{"compound": "wulfenite (PbMoO₄)", "space_group": "No. 88", "method": "LDA", "calculated least direct gap [eV]": 2.53}